According to RPBE//r2SCAN+rVV10, a neutral Y atom on In's site in 2×2 In adatom structure of clean InN(0001) (1.30 nm² supercell) (remark: r2SCAN+rVV10 missed its lab check; its electronic state is in doubt) has a segregation energy from the fifth atomic layer to an adatom's place (negative if favourable) of 3.37 eV, a segregation energy from the fifth atomic layer to the top atomic layer (a site that bears an adatom) (negative if favourable) of 0.15 eV, a segregation energy from the fifth atomic layer to the top atomic layer (a threefold site) (negative if favourable) of -0.12 eV and a segregation energy from the fifth atomic layer to the third atomic layer (negative if favourable) of -0.12 eV. At the r2SCAN+rVV10 level, a neutral C atom on As's site in InAs (111)B (clean, 2x2 reconstruction) (1.92 nm² supercell) (remark: this method missed its lab check) shows a segregation energy from the fifth atomic layer to an adatom's place (negative if favourable) of -0.48 eV, a segregation energy from the fifth atomic layer to the top atomic layer (a site that bears an adatom) (negative if favourable) of 0.03 eV, a segregation energy from the fifth atomic layer to the top atomic layer (a threefold site) (negative if favourable) of 0.15 eV and a segregation energy from the fifth atomic layer to the third atomic layer (negative if favourable) of -0.24 eV. At the RPBE//r2SCAN+rVV10 level, a neutral Sc atom on Al's site in clean AlN(0001)-2×2 with Al adatoms (1.00 nm² cell) (remark: r2SCAN+rVV10 missed its lab check; includes a rearrangement of the surface) shows a segregation energy from the fifth atomic layer to an adatom's place (negative if favourable) of 0.44 eV.